Cu₂HgSnS₂Se₂ (C2) / HSE06 / volume 23 Å³/atom
Fe₄Ir (I4/m), +2% uniaxial strain along [110] / HSE06 / volume 13 Å³/atom